Calculated properties

crystal  symmetry  functional  harmonic mean of the directional hole effective masses [m_e]
Tl2SiS3  C2/m  GGA-PBEsol  0.583